Crystal & Space group & System & observed & Theory & Remark & Calculated band gap [eV] \\
\hline
Y2InSbO7 & Ama2, No. 40 & - & Y2InSbO7 (pyrochlore, Fd-3m): optical gap = 2.62 eV & HSE06 & - & 4.4 \\
HfTa2W3 & Amm2, No. 38 & - & - & PBEsol & - & 0.0 \\
K3AuSeS & R3c, No. 161 & - & - & LDA & - & 2.1 \\
K2RuO2Cl4 & I4/mmm, No. 139 & - & - & DD-RSH-CAM & - & 5.1 \\
Ba3PCl3 & Pm-3m, No. 221 & on the lattice of Sr3PCl3 & - & BEEF-vdW & - & 0.7 \\
Ag2ZnSnS4 & I-42m & - & - & LDA (VWN) & doubtful: the gap is so narrow that the bands may be crossed or inverted & 0.1 \\
SbB4P3As2 & R3m & at 6 GPa & - & HSE06 & - & 0.0 \\
In6GaAlAs8 & R3m & - & - & HSE06 & - & 0.5 \\
Cu3Sc3SiSe8 & P-4, No. 81 & -1.2% biaxial strain in the (001) plane & - & PBEsol+U & - & 1.5 \\
Bi2S2Te & Cm & - & - & r²SCAN+D3(BJ) & - & 0.9 \\
KLi2BN2 & I4/mmm, No. 139 & - & - & r²SCAN+D3(BJ) & - & 3.8 \\
TiTeH2 & R-3m, No. 166 & - & - & r²SCAN+rVV10 & - & 0.0 \\